Computed values

[r2SCAN + SOC] CsCu3O2 (space group P-3m1, no. 164): intrinsic carrier concentration ni at T = 900 K = 6.8e+15 cm^-3
[HSE06 + SOC] V2O5 (space group C2/m), holes: maximum S²σ/τ at 300 K = 25 ×10¹⁰ W/(m K² s), maximum S²σ/τ at 600 K = 40 ×10¹⁰ W/(m K² s), maximum S²σ/τ at 900 K = 48 ×10¹⁰ W/(m K² s)
[r2SCAN+U] NiIrTeO6 (space group P-31c): Ni root mean square displacement (1D RMSD) at 0 K = 0.041 Å, Ir root mean square displacement (1D RMSD) at 0 K = 0.026 Å, Te root mean square displacement (1D RMSD) at 0 K = 0.029 Å, O root mean square displacement (1D RMSD) at 0 K = 0.053 Å
[r2SCAN+U and HSE06] CaMnP4O12 (space group C2/c, no. 15): ε∞ = 2.44, ε_ionic = 3.15, refractive index n = 1.56, refractive index anisotropy (Δn) = 0.024, reflectivity below the band gap = 0.048, αe = 18.7 Å³ per formula unit
[r²SCAN] Nb5Cu4Si4 (space group I4/m, no. 87): Tc (μ* = 0.10) = 0.00 K, Tc (μ* = 0.16) = 0.00 K
[r2SCAN+U] ZnNiP4O12 (space group C2/c, no. 15): Zn phonon band center = 166 1/cm, Ni phonon band center = 224 1/cm, P phonon band center = 644 1/cm, O phonon band center = 536 1/cm
[r²SCAN] Mg7Si2O8(OH)6 phase A: specific heat at constant volume at 298 K = 0.960 J g⁻¹ K⁻¹
[r2SCAN + SOC] MgTiN2 (space group R-3m) (remark: The undoped crystal's own electrons and holes change the coefficient by 10 μV/K or more up to 10¹⁸ per cm³ at 600 K and up to 10¹⁹ at 900 K, and the second set's often at heavier doping and lower temperature too. Those values hang on the gap, and on giving electrons and holes the same relaxation time. r2SCAN usually makes a gap too narrow. HSE06 gives these bands a gap of 1.27 eV): Seebeck coefficient along a at zero doping and T = 300 K = 112 μV K⁻¹, Seebeck coefficient along a at zero doping and T = 600 K = 41 μV K⁻¹, Seebeck coefficient along a at zero doping and T = 900 K = 5 μV K⁻¹, intrinsic Seebeck coefficient along the c axis at 300 K = -748 μV K⁻¹, intrinsic Seebeck coefficient along the c axis at 600 K = -396 μV K⁻¹, intrinsic Seebeck coefficient along the c axis at 900 K = -226 μV K⁻¹
[r²SCAN] LuTa7O19 (space group P-6c2, no. 188): vibrational contribution to the free energy at 50 K = 70 meV/atom, vibrational contribution to the free energy at 100 K = 68 meV/atom, vibrational contribution to the free energy at 200 K = 58 meV/atom, vibrational contribution to the free energy at 298 K = 41 meV/atom, vibrational contribution to the free energy at 600 K = -47 meV/atom, vibrational contribution to the free energy at 1000 K = -217 meV/atom
[r2SCAN and r2SCAN+rVV10] HfSnSe3 (space group Pnma): ε∞ = 9.01, ε_ionic = 12.0, refractive index n = 3.00, refractive index anisotropy (Δn) = 0.361, reflectivity below the band gap = 0.250, αe = 23.3 Å³ per formula unit
[HSE06 + SOC] LaYZr2O7 (space group Imma, no. 74), free carriers (electrons): maximum S²σ/τ at 300 K = 3.4 ×10¹⁰ W/(m K² s), maximum S²σ/τ at 600 K = 8.7 ×10¹⁰ W/(m K² s), maximum S²σ/τ at 900 K = 14 ×10¹⁰ W/(m K² s)
[HSE06 + SOC] CsNa3Li12Ge4O16 (space group I4/m, no. 87), hole carriers: S at carrier concentration 1e+18 cm⁻³ and T = 900 K = 808 μV K⁻¹, S at carrier concentration 1e+19 cm⁻³ and T = 900 K = 610 μV K⁻¹, S at carrier concentration 1e+20 cm⁻³ and T = 900 K = 412 μV K⁻¹, S at carrier concentration 1e+21 cm⁻³ and T = 900 K = 217 μV K⁻¹
[HSE06 + SOC] CaAu2(SO4)4 (space group C2/m, no. 12), hole carriers (remark: The holes are so heavy that they may hop rather than move in bands, which the calculation assumes): maximum S²σ/τ at 300 K = 4.6 ×10¹⁰ W/(m K² s), maximum S²σ/τ at 600 K = 4.2 ×10¹⁰ W/(m K² s), maximum S²σ/τ at 900 K = 3.9 ×10¹⁰ W/(m K² s)
[r²SCAN] LaAlSi2 (space group P-3m1, no. 164): La root mean square displacement (1D RMSD) at 0 K = 0.035 Å, Al root mean square displacement (1D RMSD) at 0 K = 0.054 Å, Si root mean square displacement (1D RMSD) at 0 K = 0.052 Å
[r²SCAN] CrN (space group Cmcm, no. 63): Cr phonon band center = 291 1/cm, N phonon band center = 555 1/cm
[r²SCAN] X2 phase Y2SiO5: a-axis CTE at 300 K = 0.5 ppm/K, linear thermal expansion coefficient αb at 300 K = 5.5 ppm/K, linear thermal expansion coefficient along the c axis at 300 K = 8.5 ppm/K [observed: linear thermal expansion coefficient = 8 10⁻⁶/K (approximate value)]
[r²SCAN] ordered ZnSe0.8S0.2 (space group R3m, no. 160): a-axis CTE at 300 K = 7.8 ppm/K, linear thermal expansion coefficient αb at 300 K = 7.8 ppm/K, linear thermal expansion coefficient along the c axis at 300 K = 7.7 ppm/K
[r2SCAN + SOC] stannite Cu2CdSnS4 (space group I-42m), holes (remark: The undoped crystal's own electrons and holes change the coefficient by 10 μV/K or more up to 10¹⁸ per cm³ at 300 K, up to 10¹⁹ at 600 K and up to 10²⁰ at 900 K, and the second set's often at heavier doping and lower temperature too. Those values, of which some even have their sign reversed, hang on the gap, and on giving electrons and holes the same relaxation time. r2SCAN usually makes a gap too narrow. HSE06 gives these bands a gap of 1.07 eV): S at carrier concentration 1e+18 cm⁻³ and T = 300 K = 572 μV K⁻¹, S at carrier concentration 1e+19 cm⁻³ and T = 300 K = 390 μV K⁻¹, S at carrier concentration 1e+20 cm⁻³ and T = 300 K = 214 μV K⁻¹, S at carrier concentration 1e+21 cm⁻³ and T = 300 K = 74 μV K⁻¹
[r²SCAN] ordered Ga0.875Al0.125P (space group F-43m, no. 216), temperature: 600 K: median MFP of heat-carrying phonons = 270 nm, median phonon group velocity (heat-carrying modes) = 3.2 km s⁻¹, κ-weighted median phonon relaxation time = 83 ps
[r2SCAN + SOC] chalcopyrite AgGaSe2, hole carriers (remark: The undoped crystal's own electrons and holes change the coefficient by 10 μV/K or more up to 10¹⁸ per cm³ at 900 K, and the second set's often at heavier doping and lower temperature too. Those values hang on the gap, and on giving electrons and holes the same relaxation time. r2SCAN usually makes a gap too narrow. HSE06 gives these bands a gap of 1.37 eV): peak τ-scaled power factor σS²/τ at 300 K under the constraint abs(S) ≥ 100 μV K⁻¹ = 8.3 ×10¹⁰ W/(m K² s)
[r²SCAN] AgSbSe2F6 (space group C2/c) (remark: without LO-TO splitting): maximum zone-center phonon frequency (no LO-TO splitting) = 665 1/cm
[r2SCAN + SOC] K2ZnH4 (space group Pnma, no. 62), free carriers (electrons): S at carrier concentration 1e+18 cm⁻³ and T = 900 K = -715 μV K⁻¹, S at carrier concentration 1e+19 cm⁻³ and T = 900 K = -516 μV K⁻¹, S at carrier concentration 1e+20 cm⁻³ and T = 900 K = -319 μV K⁻¹, S at carrier concentration 1e+21 cm⁻³ and T = 900 K = -130 μV K⁻¹
[r²SCAN] BaTiGe2O7 (space group C2, no. 5), temperature: 600 K: ω at 50% κph accumulation = 78 1/cm, ω at 90% κph accumulation = 336 1/cm
[r2SCAN+U and HSE06] La2FeGaO6 (space group P21/c, no. 14): frequency of the strongest IR mode = 261 1/cm, highest infrared intensity among the vibrational modes = 1441 km/mol, total infrared absorption intensity = 9965 km/mol, maximum polar LO phonon wavenumber = 655 1/cm
[r2SCAN+U] MnP4O11 (space group P21/c): net magnetization = 0.31 Bohr magnetons per atom
[r²SCAN] Mg3RuO6 (space group R-3): Mg phonon band center = 293 1/cm, Ru phonon band center = 264 1/cm, O phonon band center = 425 1/cm
[HSE06 + SOC] Ag2BiScSe4 (space group P2/m, no. 10), hole carriers: S at carrier concentration 1e+18 cm⁻³ and T = 900 K = 406 μV K⁻¹, S at carrier concentration 1e+19 cm⁻³ and T = 900 K = 368 μV K⁻¹, S at carrier concentration 1e+20 cm⁻³ and T = 900 K = 215 μV K⁻¹, S at carrier concentration 1e+21 cm⁻³ and T = 900 K = 96 μV K⁻¹
[r²SCAN] SrNb4O6 (space group P4/mmm, no. 123): enthalpy of formation = -2.64 eV/atom
[HSE06] BiAsS3 (space group Pnma, no. 62): ε∞ = 10.1, refractive index n = 3.18, refractive index anisotropy (Δn) = 0.053, reflectivity below the band gap = 0.272, αe = 22.3 Å³ per formula unit
[r²SCAN] ordered Ge0.25Si0.75O2 (space group P3221, no. 154): temperature derivative of the conduction band minimum energy at 300 K without thermal expansion = -0.53 meV/K, zero-point renormalization of the conduction band minimum at fixed lattice parameters = -281 meV, electron–phonon renormalisation of the conduction band minimum at 300 K with fixed lattice parameters = -377 meV
[r2SCAN+U] CoPO4 (space group Pnma), at 600 K: intragranular κ_lat along the a axis (grain size 100 nm) = 3.0 W/m·K, intragrain lattice thermal conductivity along b for a grain size of 100 nm = 2.6 W/m·K, κL along c in a single 100 nm grain = 2.9 W/m·K
[HSE06 + SOC] beta-As2Te3, free carriers (electrons): S at carrier concentration 1e+18 cm⁻³ and T = 900 K = -101 μV K⁻¹, S at carrier concentration 1e+19 cm⁻³ and T = 900 K = -226 μV K⁻¹, S at carrier concentration 1e+20 cm⁻³ and T = 900 K = -232 μV K⁻¹, S at carrier concentration 1e+21 cm⁻³ and T = 900 K = -121 μV K⁻¹